DFT results

the gas-phase reaction Al(CH3CH(CH3)O)(CH3)2 + Si(OH)(OSiH3)3 → Al(CH3CH(CH3)O)(CH3)(OH) + Si(CH3)(OSiH3)3, second reactant: a molecular model of a lone silanol; surface modeled: silica | PW6B95-D3(BJ)//ωB97X-D3(BJ) (remark: not checked against measurements) | activation enthalpy at 298 K relative to the separated reactants on the singlet surface: 10.4 kJ mol⁻¹
gas-phase reaction MoO$_{2}$I$_{2}$ + CH$_{3}$OH → MoO$_{2}$(CH$_{3}$O)I + HI | PBE0-D3(BJ)//ωB97X-D3(BJ) (remark: the same calculation in ωB97M-V missed its lab check on activation energies) | activation enthalpy at 298 K relative to the separated reactants on the singlet surface: 37.0 kJ mol⁻¹
gas-phase reaction Cd(NEtMe)2 → Cd(NHMe)(NEtMe) + C2H4 | ωB97M(2)//PBE0-D3(BJ) (remark: not checked against measurements; a lower saddle may have been missed) | enthalpy of activation at 298 K (one step): 252.5 kJ mol⁻¹
the gas-phase reaction Si(NMe2)3(OEt) → SiH(NMe2)3 + MeCHO | r2SCAN-D4//PBE0-D3(BJ) (remark: not checked against measurements) | enthalpy of activation at 298 K (one step): 278.7 kJ mol⁻¹
gas-phase reaction SiHCl3 + H2O → SiCl3(OH) + H2 | CCSD(T)//PBE0-D3(BJ) (remark: not checked against measurements; the barrier from the reactants' complex may be much higher) | apparent enthalpy barrier of the single step at 298 K, relative to infinitely separated reactants: 150.3 kJ mol⁻¹
gas-phase ligand exchange Cu(Me-amd) + Si2H6 → CuH + CH3NC(CH3)N(CH3)SiH2SiH3, Me-amd: N,N'-dimethylacetamidinate | PBE0-D3(BJ)//ωB97X-D3(BJ) (remark: not checked against measurements; the saddle lies below the separated products) | activation enthalpy at 298 K relative to the separated reactants on the singlet surface: -84.5 kJ mol⁻¹
homogeneous gas reaction in which WOF$_{4}$ and Zn(C$_{2}$H$_{5}$)$_{2}$ swap ligands to yield WO(C$_{2}$H$_{5}$)F$_{3}$ and Zn(C$_{2}$H$_{5}$)F | PW6B95-D3(BJ)//ωB97X-D3(BJ) (ωB97X-V for some structures) (remark: not checked against measurements) | activation enthalpy at 298 K relative to the separated reactants on the singlet surface: 7.5 kJ mol⁻¹
gas-phase reaction CH2C(OH)CHCO → CH2CCCO + H2O | CCSD(T)//PBE0-D3(BJ) (remark: the same calculation in ωB97M-V missed its lab check on main-group barriers) | activation enthalpy at 298 K (one step): 270.0 kJ mol⁻¹